According to r2SCAN, an O atom (neighbours Zn at 2.04 Å (which has 4 O), Zn at 2.05 Å (3 O), In at 2.06 Å (6 O), In at 2.13 Å (6 O); 3.56 Å from the defect) at an O vacancy holding one H (charge -1; as H on metal; the missing O was bonded to 1 In, 1 Ga and 1 Zn; nearest metals In at 1.9 Å, Ga at 2.0 Å, Zn at 2.4 Å, In at 2.5 Å and Ga at 3.0 Å) in a-InGaZnO (In:Ga:Zn = 3:2:1) (remark: such values missed their lab check; a learned potential made the glass; it may ionize in a larger cell; metals trap two of the electrons, and in HSE06 such forms are almost never as stable as charge +1; includes a lasting rearrangement of the glass) has a C_Q (e²qQ/h) of ¹⁷O of 3.37 MHz and an asymmetry parameter of the nuclear quadrupole interaction of 0.73. At the HSE06 on r²SCAN geometries level, an O atom (neighbours Ga at 1.87 Å (which has 4 O), Ga at 1.91 Å (3 O), In at 2.20 Å (6 O); 1.95 Å from the defect) at an O vacancy holding one H (charge -1; as H on metal; the missing O was bonded to 3 Ga; nearest metals Ga at 1.6 Å, Ga at 1.8 Å, Ga at 2.5 Å, Ga at 3.4 Å and Ga at 3.6 Å) in amorphous indium-gallium oxide (1:5 In:Ga) (remark: such values missed their lab check; a learned potential made the glass; metals trap two of the electrons, and in HSE06 such forms are almost never as stable as charge +1) shows a C_Q (e²qQ/h) of ¹⁷O of 5.20 MHz and an asymmetry parameter of the nuclear quadrupole interaction of 0.33. According to HSE06 on r²SCAN geometries, an O atom (bonded to 3 Ga and 1 Zn; to 2 Ga and 1 Zn without the defect; 2.54 Å from the defect) at an O vacancy with one H 2.0 Å away (charge -1; as H on metal; the missing O was bonded to 3 Ga; the metals nearest to the vacant site are Ga at 1.2 Å, Ga at 1.5 Å, Ga at 2.9 Å, Ga at 3.3 Å and Ga at 3.5 Å) in amorphous gallium-zinc oxide (5:1 Ga:Zn) (remark: such values missed their lab check; a learned potential made the glass; metals trap two of the electrons; includes a lasting rearrangement of the glass) has a C_Q (e²qQ/h) of ¹⁷O of 2.64 MHz. According to HSE06 on r²SCAN geometries, an O atom (bonded to 2 Ga and 1 Zn; 3.02 Å from the defect) at an O vacancy (charge +2; the missing O was bonded to 2 Ga and 2 Zn; nearest metals Ga at 2.2 Å, Zn at 2.4 Å, Ga at 2.4 Å, Zn at 2.7 Å and Zn at 2.8 Å) in amorphous gallium-zinc oxide (2:1 Ga:Zn) (remark: such values missed their lab check; a learned potential made the glass) has a C_Q (e²qQ/h) of ¹⁷O of 5.48 MHz. At the LAK on r²SCAN geometries level, an O atom (bonded to 3 Ga; 2.92 Å from the defect) at an O vacancy holding one H (charge -1; as H on metal; the missing O was bonded to 2 In and 2 Ga; nearest metals In at 1.9 Å, Ga at 1.9 Å, Ga at 2.1 Å, In at 2.6 Å and Ga at 3.5 Å) in amorphous indium-gallium oxide (2:1 In:Ga) (remark: such values missed their lab check; a learned potential made the glass; metals trap two of the electrons, and in HSE06 such forms are almost never as stable as charge +1) shows a C_Q (e²qQ/h) of ¹⁷O of 6.65 MHz.